First-principles data

With DFT (PBEsol), we obtain for Sc3GaIn2N6 (Pm) (remark: doubtful: the cell and its end members may not have kept one structure) a mixing energy relative to Sc₂InN₃ and Ga₂InN₃ in the P21/m structure of 31.04 meV/atom.